When a neutral O vacancy in Sn3Ta7O20 (space group Cc) is calculated with r²SCAN, the change of the net moment by a vacancy is -0.37 μB.
When neutral V<sub>O</sub> in tetragonal FeCsGe<sub>2</sub>O<sub>6</sub> (space group I4<sub>1</sub>/a, #88) is calculated with r2SCAN+U, the change of the net moment by a vacancy is 0.00 μB.